tetragonal GeSi3 (space group P-4m2, no. 115), nitrogen interstitial defect, ordered phase of the alloy; DFT-HSE06; nearest-neighbor N-Si distance (charge state +1) 1.71 Å; nearest-neighbor N-Si distance (charge state 0) 1.74 Å; nearest-neighbor N-Si distance (charge state -1) 1.64 Å